Calculated properties

| compound | symmetry | method | remark | total magnetic moment per atom [μB per atom] |
|---|---|---|---|---|
| BaRh3Ge2 | Imma | DFT-r2SCAN | - | 0.0 |
| YZn11 | I4_1/amd | DFT-r2SCAN | - | 0.0 |
| Ca2Pd4Ge3 | Cmce | DFT-r2SCAN | - | 0.0 |
| BaLaAgSe3 | Cmcm | r²SCAN+rVV10 | - | 0.0 |
| Sc5GeTe4 | R-3m | r²SCAN+rVV10 | - | 0.0 |
| SrNdMgTaO6 | Pc | DFT-r2SCAN | 4f moments left out | 0.0 |
| Ba2SrUO6 | Fm-3m | DFT-r2SCAN | - | 0.0 |
| KCu2Se2 | I4/mmm | DFT-r2SCAN | - | 0.0 |